Task: estimate the TM result for Ta3Mn3Ir3Al2Tl (Imm2).
Answer: calculated band gap 0.21 eV